Simulation summary

Q: What does PBEsol give for a sheet of Si3H (with Br for the outermost H)?
A: The electron affinity is 4.52 eV.